We ran HISS + transition-state theory with a kT/h prefactor on an As dangling bond (backed by one As, one Ga and one In) near the interface of Al2O3 on As-terminated In0.5Ga0.5As(001) (1.4 Å into the In0.5Ga0.5As from interface 2, the lower As-terminated (001) face of In0.5Ga0.5As against Al2O3, total charge 0, reaction: among the atoms of As-H + HF, a step that breaks As-H, As-H and Al-F and forms As-F and H-H) (remark: one path at one site in one model; a more direct path may be much lower; an end point may not be fully relaxed; more than one step, with one saddle converged; not checked against measurements) and found that its common logarithm of the forward rate coefficient in s⁻¹, with zero-point correction, at 125 °C is -19.3 and its common logarithm of the forward rate coefficient in s⁻¹, with zero-point correction, at 400 °C is -5.9.